Calculated properties

CCSD(T)//PBE0-D3(BJ) predicts that the gas-phase reaction GeMe4 + HF → GeMe3F + CH4 has a ΔrH(298 K) of -90.8 kJ mol⁻¹.
optB88-vdW//rev-vdW-DF2 gives Mo(OH)(ads) → Mo(ads) + OH(ads) on Mo(111) (remark: the same calculation in rev-vdW-DF2 missed its lab check) an activation barrier relative to the adsorbed reactant of 0.65 eV.
r2SCAN+rVV10 predicts that a rearranged form of amorphous InGaZnO4 with OH, after adsorbing 0.9 HF per nm² (1.16 nm² cell) (remark: from a provisional projection; one patch of a glass that a learned potential made) has an arithmetic mean of the H-O ICOHP over added H atoms bonded to 1 O of -9.21 eV and an average covalent bond order ICOBI between H and O for newly added H bonded to 1 O of 0.80.
PBEsol ΔSCF on r2SCAN+rVV10 geometries predicts that a surface Hf atom (bonded to 6 O; 1.2 Å below the surface's top heavy atom; one of 4 alike) of hydroxylated (001) face of monoclinic-phase HfO2 bearing 7.6 bridging OH groups per square nanometer (remark: its lab check passed, but had no case like this; its calibration, in a metal, may not carry over; less sure for a transition metal in a compound) has a Hf 4f7/2 BE (vs. E_vac, one-point calibration to experiment) of 21.02 eV.